Calculated properties

an intermediate in the gas-phase ligand-exchange reaction RhCl₃ + Al(C₂H₅)₃ → Rh(C₂H₅)Cl₂ + Al(C₂H₅)₂Cl (singlet, with both the old and the new bonds) was studied in ωB97X-D3(BJ) (remark: a ground state's spin is unsure), where its entropy at 298 K and 1 bar relative to the separated reactants equals -219.9 J/(mol K).
Within ωB97X-D3(BJ), the MoO<sub>2</sub>Br<sub>2</sub>···C<sub>6</sub>H<sub>5</sub>OH reactant complex on the gas-phase pathway to MoO<sub>2</sub>(OC<sub>6</sub>H<sub>5</sub>)Br + HBr (singlet; second reactant: a molecular model of a phenolic hydroxyl; surface modeled: an oxidised carbon mask, or a resist) is found to have an entropy at 298 K and 1 bar relative to the separated reactants of -165.5 J/(mol K) and a total Hirshfeld charge on the first reactant's atoms of -0.12 e.
Within ωB97X-D3(BJ), an intermediate in the gas-phase oxidative addition of H<sub>2</sub> to RhH(CO)<sub>3</sub> to give RhH<sub>3</sub>(CO)<sub>3</sub> (singlet, with both the old and the new bonds) is found to have an entropy at 298 K and 1 bar relative to the separated reactants of -113.3 J/(mol K) and a total Hirshfeld charge on the first reactant's atoms of -0.01 e.
Within ωB97X-D3(BJ), the reactant complex of the gas-phase abstraction Ru(EtCp)(dmpd) + H → Ru(cyclo[C(CH2CH2)CHCHCHCH])(dmpd) + H2 (doublet; dmpd: 2,4-dimethylpentadienyl) is found to have an entropy at 298 K and 1 bar relative to the separated reactants of -84.7 J/(mol K), a Ru-H distance (additional bond between the two reactants) of 1.59 Å, a Ru-H Mayer bond order (additional bond between the two reactants) of 0.85, a total Hirshfeld charge on the first reactant's atoms of 0.09 e and a net spin population on the first reactant's atoms of 0.95.
the reactant complex of the gas-phase ligand exchange AlH(CH3)2 + Zn(C2H5)2 → AlH(C2H5)(CH3) + Zn(C2H5)(CH3) (singlet) was studied in ωB97X-D3(BJ), where its entropy at 298 K and 1 bar relative to the separated reactants equals -183.9 J/(mol K), its Al-Zn distance (additional bond between the two reactants) equals 2.52 Å, its Al-Zn Mayer bond order (additional bond between the two reactants) equals 0.20, its H-Zn distance (additional bond between the two reactants) equals 1.67 Å, its H-Zn Mayer bond order (additional bond between the two reactants) equals 0.64 and its total Hirshfeld charge on the first reactant's atoms equals -0.13 e.
the product complex of the gas-phase abstraction Ru(C2H5)Cp(CO)2 + OH → Ru(CH3CH)Cp(CO)2 + H2O (doublet) was studied in ωB97X-D3(BJ), where its entropy at 298 K and 1 bar relative to the separated reactants equals -112.0 J/(mol K), its total Hirshfeld charge on the first reactant's atoms equals 0.18 e and its net spin population on the first reactant's atoms equals 0.96.
the C<sub>6</sub>H<sub>5</sub>NH<sub>2</sub>···Si(OCH<sub>3</sub>)(OSiH<sub>3</sub>)<sub>3</sub> reactant complex on the gas-phase pathway to CH<sub>3</sub>OH + Si(OSiH<sub>3</sub>)<sub>3</sub>(NHC<sub>6</sub>H<sub>5</sub>) (singlet; second reactant: a molecular model of a methoxy group; surface modeled: silica) was studied in ωB97X-D3(BJ), where its entropy at 298 K and 1 bar relative to the separated reactants equals -197.6 J/(mol K) and its total Hirshfeld charge on the first reactant's atoms equals 0.10 e.
Within ωB97X-D3(BJ), the product complex of the gas-phase reaction CoCp(CO)2 + Si(CH3)(OSiH3)3 → Co(CH3)(CO)2 + Si(OSiH3)3(cyclo[CHCHCHCHCH]) (singlet; second reactant: a molecular model of a methyl; surface modeled: a low-k organosilicate) is found to have an entropy at 298 K and 1 bar relative to the separated reactants of -200.2 J/(mol K) and a total Hirshfeld charge on the first reactant's atoms of 0.10 e.
Within ωB97X-D3(BJ), an intermediate of the gas-phase oxidative addition Ru(C2H5)Cp(CO) + CH4 → RuH(C2H5)(CH3)Cp(CO) (singlet, with both the old and the new bonds) is found to have an entropy at 298 K and 1 bar relative to the separated reactants of -118.2 J/(mol K) and a total Hirshfeld charge on the first reactant's atoms of -0.05 e.
Within ωB97X-D3(BJ), an intermediate in the gas-phase protonolysis reaction NbBr<sub>5</sub> + N<sub>2</sub>H<sub>4</sub> → Nb(NH<sub>2</sub>NH)Br<sub>4</sub> + HBr (singlet, whose only reacting bonds are the old H-N and the new Nb-N) is found to have an entropy at 298 K and 1 bar relative to the separated reactants of -173.4 J/(mol K), a Br-H distance (additional bond between the two reactants) of 2.12 Å, a Br-H Mayer bond order (additional bond between the two reactants) of 0.27 and a total Hirshfeld charge on the first reactant's atoms of -0.33 e.
the reactant complex of the gas-phase abstraction Rh(C2H4)2(acac) + H → Rh(CH3C(O)CHC(CH2)O)(C2H4)2 + H2 (doublet; acac: acetylacetonate) was studied in ωB97X-D3(BJ), where its entropy at 298 K and 1 bar relative to the separated reactants equals -88.8 J/(mol K), its Rh-H distance (additional bond between the two reactants) equals 1.58 Å, its Rh-H Mayer bond order (additional bond between the two reactants) equals 0.82, its C-H distance (additional bond between the two reactants) equals 2.12 Å, its C-H Mayer bond order (additional bond between the two reactants) equals 0.12 and its total Hirshfeld charge on the first reactant's atoms equals 0.06 e.
Within ωB97X-D3(BJ), the reactant complex of the gas-phase ligand exchange Si(CH3)3(N(CH3)2) + Al(CH3)3 → Si(CH3)4 + Al(N(CH3)2)(CH3)2 (singlet) is found to have an entropy at 298 K and 1 bar relative to the separated reactants of -214.5 J/(mol K) and a total Hirshfeld charge on the first reactant's atoms of 0.33 e.
the product complex of the gas-phase protolysis RuOF4 + N2H4 → RuO(NH2NH)F3 + HF (singlet) was studied in ωB97X-D3(BJ) (remark: spin-contaminated), where its entropy at 298 K and 1 bar relative to the separated reactants equals -136.8 J/(mol K), its F-H distance (additional bond between the two reactants) equals 1.44 Å, its F-H Mayer bond order (additional bond between the two reactants) equals 0.19, its total Hirshfeld charge on the first reactant's atoms equals -0.50 e and its magnitude of the net spin population on the first reactant's atoms equals 0.91.
Within ωB97X-D3(BJ), the reactant complex of the gas-phase abstraction Ru(PhEt)(chd) + H → Ru(cyclo[CH2CHCHCHCHCH])(PhEt) + H2 (doublet; PhEt: ethylbenzene, chd: 1,3-cyclohexadiene) is found to have an entropy at 298 K and 1 bar relative to the separated reactants of -97.2 J/(mol K), a Ru-H distance (additional bond between the two reactants) of 1.56 Å, a Ru-H Mayer bond order (additional bond between the two reactants) of 0.83, a total Hirshfeld charge on the first reactant's atoms of 0.07 e and a net spin population on the first reactant's atoms of 1.00.
Within ωB97X-D3(BJ), the reactant complex of the gas-phase reaction Hf(CH3O)3Cp + HOSiH2OSiH2OH → Hf(OSiH2OSiH2OH)(CH3O)2Cp + CH3OH (singlet; path: direct proton transfer from the second OH; second reactant: a molecular model of a pair of neighbouring silanols; surface modeled: silica) is found to have an entropy at 298 K and 1 bar relative to the separated reactants of -254.1 J/(mol K), a O-Si distance (additional bond between the two reactants) of 1.97 Å, a O-Si Mayer bond order (additional bond between the two reactants) of 0.51 and a total Hirshfeld charge on the first reactant's atoms of 0.15 e.
Within ωB97X-D3(BJ), the reactant complex of the gas-phase oxidative addition MoCp2 + SiH2Cl2 → MoH(SiHCl2)Cp2 (triplet) is found to have an entropy at 298 K and 1 bar relative to the separated reactants of -143.7 J/(mol K), a total Hirshfeld charge on the first reactant's atoms of -0.02 e and a net spin population on the first reactant's atoms of 1.98.
Within ωB97X-D3(BJ), the reactant-side complex (gas-phase protolysis, NbF<sub>5</sub> + HCOOH → Nb(HCOO)F<sub>4</sub> + HF) (singlet) is found to have an entropy at 298 K and 1 bar relative to the separated reactants of -160.7 J/(mol K) and a total Hirshfeld charge on the first reactant's atoms of -0.18 e.
Within ωB97X-D3(BJ), the exit-channel complex of the gas-phase Co(CH<sub>2</sub>CHCH<sub>2</sub>)(CO)<sub>3</sub> + SiH<sub>2</sub>Cl<sub>2</sub> → CoCl(CO)<sub>3</sub> + SiH<sub>2</sub>ClCH<sub>2</sub>CHCH<sub>2</sub> ligand exchange (singlet) is found to have an entropy at 298 K and 1 bar relative to the separated reactants of -173.0 J/(mol K) and a total Hirshfeld charge on the first reactant's atoms of 0.22 e.
the reactant complex (Mo(CO)₅ + Si(OH)(NH₂)₃ → MoH(OSi(NH₂)₃)(CO)₅, gas phase) (singlet; second reactant: a molecular model of a silanol on nitride; surface modeled: silicon nitride) was studied in ωB97X-D3(BJ), where its entropy at 298 K and 1 bar relative to the separated reactants equals -179.8 J/(mol K), its Mo-N distance (additional bond between the two reactants) equals 2.35 Å, its Mo-N Mayer bond order (additional bond between the two reactants) equals 0.37 and its total Hirshfeld charge on the first reactant's atoms equals -0.17 e.
the reactant complex of the gas-phase insertion Al(CH3CH(CH3)O)(CH3)2 + SiCl2 → Al(CH3CH(CH3)O)(SiCl2CH3)(CH3) (singlet) was studied in ωB97X-D3(BJ), where its entropy at 298 K and 1 bar relative to the separated reactants equals -196.2 J/(mol K), its Al-Cl distance (additional bond between the two reactants) equals 2.19 Å, its Al-Cl Mayer bond order (additional bond between the two reactants) equals 0.81 and its total Hirshfeld charge on the first reactant's atoms equals 0.12 e.
Within ωB97X-D3(BJ), the reactant complex of the gas-phase ligand exchange ScBr3 + SiH3N(CH3)2 → Sc(N(CH3)2)Br2 + SiH3Br (singlet) is found to have an entropy at 298 K and 1 bar relative to the separated reactants of -177.3 J/(mol K) and a total Hirshfeld charge on the first reactant's atoms of -0.31 e.
Within ωB97X-D3(BJ), the reactant complex of the gas-phase ligand exchange MoH2Cp2 + BCl3 → MoHCp2Cl + BHCl2 (singlet) is found to have an entropy at 298 K and 1 bar relative to the separated reactants of -154.6 J/(mol K), a Mo-B distance (additional bond between the two reactants) of 3.03 Å, a Mo-B Mayer bond order (additional bond between the two reactants) of 0.15 and a total Hirshfeld charge on the first reactant's atoms of 0.41 e.
the product complex of the gas-phase reaction Hf(CH3)2Cp2 + Si(OH)(OSiH3)3 → Hf(CH3)Cp2(OH) + Si(CH3)(OSiH3)3 (singlet; second reactant: a molecular model of a lone silanol; surface modeled: silica) was studied in ωB97X-D3(BJ), where its entropy at 298 K and 1 bar relative to the separated reactants equals -214.2 J/(mol K) and its total Hirshfeld charge on the first reactant's atoms equals 0.21 e.
Within ωB97X-D3(BJ), the product complex (PC) for NbF<sub>5</sub> + HCl → NbClF<sub>4</sub> + HF (protolysis, gas phase) (singlet) is found to have an entropy at 298 K and 1 bar relative to the separated reactants of -119.5 J/(mol K) and a total Hirshfeld charge on the first reactant's atoms of -0.01 e.